Computed values

RbCrV₂O₇ in #13 by r2SCAN + spin-orbit coupling => mL(Cr) with spins along the c direction -0.024 μB, mL(V) with spins along the c direction -0.001 μB, μ_orb of Cr (spins ∥ [401]) -0.024 μB, μ_orb of V (spins ∥ [401]) -0.002 μB
HfTi₄In₅ in #123 by r2SCAN + spin-orbit coupling => Hf orbital moment for magnetization along the b axis -0.021 μB
CaMnO₂ in #166 by r2SCAN + spin-orbit coupling => μ_orb of Mn (spins ∥ [0.50 1 −0.03]) 0.002 μB, μ_orb of Mn (spins ∥ [122]) 0.002 μB
Sr2MnNi3Ge4 in P-4m2 by r2SCAN + spin-orbit coupling => mL(Mn) with spins along the c direction 0.010 μB, Mn orbital magnetic moment (spin quantization axis along a) 0.012 μB
VPdPt in #44 by r2SCAN + spin-orbit coupling => mL(V) with spins along the c direction 0.058 μB, mL(Pt) with spins along the c direction 0.012 μB, μ_orb of V (spins ∥ [0.07 1 0]) -0.001 μB, μ_orb of Pd (spins ∥ [0.07 1 0]) 0.003 μB, μ_orb of Pt (spins ∥ [0.07 1 0]) 0.024 μB
C₅H₁₁GdO₈ in #11 by r2SCAN + spin-orbit coupling => Gd orbital moment for magnetization along the b axis 0.015 μB, μ_orb of Gd (spins ∥ [−0.05 0 1]) 0.014 μB
Co₂CrGa in #123 by r2SCAN + spin-orbit coupling => mL(Cr) with spins along the c direction 0.001 μB, Co orbital magnetic moment (spin quantization axis along a) 0.028 μB, Cr orbital magnetic moment (spin quantization axis along a) -0.003 μB
ZnMnRuO₆ in #102 by r2SCAN + spin-orbit coupling => mL(Mn) with spins along the c direction -0.014 μB, mL(Ru) with spins along the c direction -0.024 μB, Mn orbital magnetic moment (spin quantization axis along a) -0.016 μB, Ru orbital magnetic moment (spin quantization axis along a) -0.028 μB
W₂MnFe₃ in #194 by r2SCAN + spin-orbit coupling => Mn orbital magnetic moment (spin quantization axis along a) 0.010 μB
Sc4CoPt3 in I4/mmm by r2SCAN + spin-orbit coupling => mL(Sc) with spins along the c direction -0.015 μB, Sc orbital magnetic moment (spin quantization axis along a) -0.012 μB
Na₂MnCl₄ in #55 by r2SCAN + spin-orbit coupling => mL(Mn) with spins along the c direction 0.004 μB, Mn orbital magnetic moment (spin quantization axis along a) 0.005 μB
Hf₂MnCo₃ in #194 by r2SCAN + spin-orbit coupling => mL(Hf) with spins along the c direction -0.053 μB, mL(Mn) with spins along the c direction -0.003 μB, Hf orbital magnetic moment (spin quantization axis along a) -0.034 μB, Mn orbital magnetic moment (spin quantization axis along a) 0.014 μB
FeCoPd3 in P21/m by r2SCAN + spin-orbit coupling => Fe orbital moment for magnetization along the b axis 0.069 μB, μ_orb of Fe (spins ∥ [0.89 0 1]) 0.057 μB, μ_orb of Co (spins ∥ [0.89 0 1]) 0.082 μB
Nb₆MnGa₂ in #189 by r2SCAN + spin-orbit coupling => mL(Mn) with spins along the c direction 0.005 μB, Mn orbital magnetic moment (spin quantization axis along a) 0.002 μB
CaMnCuC in #129 by r2SCAN + spin-orbit coupling => mL(Mn) with spins along the c direction 0.023 μB, Mn orbital magnetic moment (spin quantization axis along a) 0.011 μB
Cs₂MnSe₃ in #63 by r2SCAN + spin-orbit coupling => Mn orbital moment for magnetization along the b axis 0.011 μB
MnTi₂SbO₈ in #65 by r2SCAN + spin-orbit coupling => μ_orb of Mn (spins ∥ [1 −0.03 0]) -0.004 μB
ScFeC₂ in #38 by r2SCAN + spin-orbit coupling => Fe orbital magnetic moment (spin quantization axis along a) 0.022 μB, mL(Sc) with spins along the c direction -0.005 μB, mL(Fe) with spins along the c direction 0.035 μB
chromium germanium carbide MAX phase by r2SCAN + spin-orbit coupling => mL(Cr) with spins along the c direction -0.017 μB, mL(Ge) with spins along the c direction 0.004 μB, Cr orbital magnetic moment (spin quantization axis along a) -0.009 μB, Ge orbital magnetic moment (spin quantization axis along a) -0.001 μB
Hf₄CoGa in #124 by r2SCAN + spin-orbit coupling => mL(Co) with spins along the c direction 0.015 μB, Co orbital magnetic moment (spin quantization axis along a) 0.015 μB
RhPd₂Pt₆ in #12 by r2SCAN + spin-orbit coupling => μ_orb of Rh (spins ∥ [0.36 0 1]) 0.090 μB, μ_orb of Pd (spins ∥ [0.36 0 1]) 0.027 μB, μ_orb of Rh (spins ∥ [1 0 −0.11]) 0.040 μB, μ_orb of Pd (spins ∥ [1 0 −0.11]) 0.004 μB
VCoRhZn in #216 by r2SCAN + spin-orbit coupling => mL(Rh) with spins along the c direction 0.012 μB
Fe₃Co₄Rh in #123 by r2SCAN + spin-orbit coupling => mL(Rh) with spins along the c direction 0.078 μB, Rh orbital magnetic moment (spin quantization axis along a) 0.088 μB
MgMnSn₄ in #140 by r2SCAN + spin-orbit coupling => mL(Mn) with spins along the c direction 0.035 μB, Mn orbital magnetic moment (spin quantization axis along a) 0.035 μB